Simulation summary

Within DFT (PBE), a (111)-oriented film of In2 Pt1 (about 15 Å thick, with Sn for the outermost In) is found to have a density of states within about 0.2 eV of the Fermi level of 0.455 states/eV per atom.